Computed values

Within LC-ωPBE-D3(BJ)/SMD//B3LYP-D4, HF$_{2}$⁻ attack on a Si(NH$_{2}$)$_{3}$-NHBH$_{2}$ cluster representing SiBN with Si–N bond rupture in aqueous medium (3 extra explicit H2O, [etchant] = 1 M, associative pathway) (remark: this method missed its lab check; the change with temperature is unreliable; probably overstates the barrier, as another protonated group would leave first; ωB97M-V's Si-N barriers are far below those from measured etch rates) is found to have a common logarithm of the transition-state theory (TST) rate per bond per second in 1 molar etchant at 80 °C of 1.5.